Calculated properties

Within r2SCAN + spin-orbit coupling, hole-type charge carriers in Li$_3$NbO$_4$ (space group Pmn2$_1$) (remark: The holes are so heavy that they may hop rather than move in bands, which the calculation assumes) is found to have a Seebeck coefficient (1e+18 cm⁻³ doping, 300 K) of 793 μV/K, a Seebeck coefficient (1e+19 cm⁻³ doping, 300 K) of 595 μV/K, a Seebeck coefficient (1e+20 cm⁻³ doping, 300 K) of 398 μV/K and a Seebeck coefficient (1e+21 cm⁻³ doping, 300 K) of 212 μV/K. Hole-type charge carriers in BiO$_7$Sn$_2$Y (space group Imma) was studied in r2SCAN + spin-orbit coupling, where its Seebeck coefficient (1e+18 cm⁻³ doping, 900 K) equals 716 μV/K, its Seebeck coefficient (1e+19 cm⁻³ doping, 900 K) equals 518 μV/K, its Seebeck coefficient (1e+20 cm⁻³ doping, 900 K) equals 324 μV/K and its Seebeck coefficient (1e+21 cm⁻³ doping, 900 K) equals 155 μV/K. Within HSE06 + spin-orbit coupling, hole-type charge carriers in CaS$_2$Sn (space group P2$_1$/m) is found to have a peak thermoelectric power factor per relaxation time at 300 K for a thermopower magnitude of 100 μV/K or more of 4.8 ×10¹⁰ W/(m K² s), a peak thermoelectric power factor per relaxation time at 600 K for a thermopower magnitude of 100 μV/K or more of 9.1 ×10¹⁰ W/(m K² s) and a peak thermoelectric power factor per relaxation time at 900 K for a thermopower magnitude of 100 μV/K or more of 14 ×10¹⁰ W/(m K² s). Within r2SCAN + spin-orbit coupling, hole-type charge carriers in N$_2$WZn (space group P6$_3$/mmc) (remark: The undoped crystal's own electrons and holes change the coefficient by 10 μV/K or more up to 10¹⁸ per cm³ at 600 K and up to 10¹⁹ at 900 K, and the second set's often at heavier doping and lower temperature too. Those values, of which some even have their sign reversed, hang on the gap, and on giving electrons and holes the same relaxation time. r2SCAN usually makes a gap too narrow. HSE06 gives these bands a gap of 0.95 eV) is found to have a Seebeck coefficient (1e+18 cm⁻³ doping, 300 K) of 438 μV/K, a Seebeck coefficient (1e+19 cm⁻³ doping, 300 K) of 243 μV/K and a Seebeck coefficient (1e+20 cm⁻³ doping, 300 K) of 85 μV/K. Within r2SCAN, Al$_3$MnS$_8$Zn$_2$ (space group R-3m) (at T = 300 K) (remark: metallic, and in good metals electrons carry most of the heat; the lattice part leaves out scattering by electrons, so may be too high) is found to have a lattice thermal conductivity along the a axis within a single 100 nm grain of 4.8 W/m-K, a phonon thermal conductivity in the b direction inside one 100 nm grain of 4.8 W/m-K and a single-grain lattice thermal conductivity κ$_l$ (c axis, 100 nm grain) of 4.6 W/m-K. Within r2SCAN and r2SCAN+rVV10, defect chalcopyrite Ga$_2$Te$_4$Zn is found to have a static dielectric constant ε$_0$ of 11.6. Within r2SCAN + spin-orbit coupling, electrons in alpha-AgSbS2 (space group C2/c) is found to have a Seebeck coefficient (1e+18 cm⁻³ doping, 900 K) of -658 μV/K, a Seebeck coefficient (1e+19 cm⁻³ doping, 900 K) of -461 μV/K, a Seebeck coefficient (1e+20 cm⁻³ doping, 900 K) of -265 μV/K and a Seebeck coefficient (1e+21 cm⁻³ doping, 900 K) of -93 μV/K. Within r2SCAN, Al$_2$CaO$_8$Si$_2$ (space group P-3c1) (remark: without LO-TO splitting) is found to have a highest-frequency Γ mode without LO–TO splitting of 1275 cm-1.